DFT results

According to r2SCAN+rVV10, the reaction Hf* + NMe3(g) → Hf(NMe3)* at a top Hf atom (originally bonded to 6 F; already out on the surface, 6.3 Å from its lattice site) on fluorinated (-111) facet of m-HfO2 carrying 18.3 F per square nanometre (in a rebuilt form of the surface, 1.31 nm² cell) (remark: not checked against measurements; the surface has many rebuilt forms, and lower ones may exist; the surface is metastable, as it has a lower form) has a reaction energy of the ligand's uptake of -1.99 eV.

According to RPBE//r2SCAN+rVV10, the reaction AlCl2* + F* + HCl(g) → AlCl3* + HF(g) at a top Al atom (originally bonded to 6 F) on α-AlF3(01-12) at its sixfold site (1.92 nm² cell) (remark: not checked against measurements; a state may be metastable) has a reaction energy of the ligand's uptake of 1.05 eV.

According to RPBE//r2SCAN+rVV10, the reaction Ga* + pyridine(g) → Ga(py)* (py = pyridine) at a top Ga atom (originally bonded to 5 F) on GaF3(01-12) at its fivefold site (2.01 nm² cell) (remark: not checked against measurements) has a reaction energy of the ligand's uptake of -1.03 eV.

At the r2SCAN+rVV10 level, the reaction Ni* + pyridine(g) → Ni(py)* (py = pyridine) at a top Ni atom (originally bonded to 5 F) on NiF2(110) (1.20 nm² cell) (remark: not checked against measurements) shows a reaction energy of the ligand's uptake of -2.01 eV.

According to HSE06-D3(BJ)//r2SCAN+rVV10, the reaction ZrI3* + F* + SiI4(g) → ZrI4* + SiFI3(g) at the added Zr atom (originally bonded to 6 F) on β-ZrF4(100) bearing one additional ZrF4 unit (1.54 nm² cell) (remark: not checked against measurements) has a reaction energy of the ligand's uptake of 0.18 eV.

At the r2SCAN+rVV10 level, the reaction Co* + Cl* + Hdmae(g) → Co(dmae)* + HCl(g) (dmae = 2-dimethylaminoethoxide) at a top Co atom (originally bonded to 5 Cl) on CoCl2(10-14) (1.49 nm² cell) (remark: not checked against measurements) shows a reaction energy of the ligand's uptake of -0.58 eV.